DFT results

r2SCAN ΔSCF on r2SCAN+rVV10 geometries predicts that a surface Co atom (bonded to 7 Si, and to In of the adsorbate; 0.6 Å below the adsorbate-free surface's top heavy atom; one of 3 alike) beside reacted InMe3 (split into CH3In (on Co and Si), CH3 (on Co and Si) and CH3 (on Si)) on Si-terminated bare CoSi$_{2}$(111) surface (outermost trilayer Si-Co-Si) (coverage 0.91 per nm²) (remark: its lab check passed, but had no case like this; its calibration, in a metal, may not carry over; other products may be lower) has a binding energy of the Co 2p3/2 photoemission line (zero at the Fermi level, calibrated using one measured line) of 778.33 eV.

r2SCAN ΔSCF on r2SCAN+rVV10 geometries predicts that a Co atom (in C12H10Co2O6; bonded to 5 C and Co, and to Al of the surface; one of 2 alike) of reacted dicobalt hexacarbonyl tert-butylacetylene (rearranged) on bare Al(111) slab (coverage 0.91 per nm²) (remark: its lab check passed, but had no case like this; its calibration, in a metal, may not carry over; other products may be lower; less sure for a transition metal in a compound) has a binding energy of the Co 2p3/2 photoemission line (zero at the Fermi level, calibrated using one measured line) of 780.13 eV.

RPBE ΔSCF on r2SCAN+rVV10 geometries predicts that a surface Co atom (bonded to 9 Co, and to N of the adsorbate; 0.2 Å above the adsorbate-free surface's top heavy atom) beside intact adsorbed BuNH2 on bare Co(0001) slab (coverage 1.19 per nm²) (remark: its lab check passed, but had no case like this; its calibration, in a metal, may not carry over; about the mean of a spin-split line) has a binding energy of the Co 2p3/2 photoemission line (zero at the Fermi level, calibrated using one measured line) of 778.19 eV.

PBEsol ΔSCF on r2SCAN+rVV10 geometries gives a Co atom (in C3HCoNO4; bonded to 3 C and N, and to Si of the surface) of reacted Co(CO)3(NO) (turned into C3HCoNO4 (with H from the slab, on Si)) on Si(100)-2×1 surface saturated with H–Si–Si–OH dimers, all oriented the same way within a row (coverage 0.85 per nm²) (remark: its lab check passed, but had no case like this; the surface is metastable, as it has a lower form; its calibration, in a metal, may not carry over; other products may be lower; less sure for a transition metal in a compound) an E$_{B}$(Co 2p3/2) (adsorbate-free surface E$_{vac}$ = 0, calibrated to one experimental line) of 784.62 eV.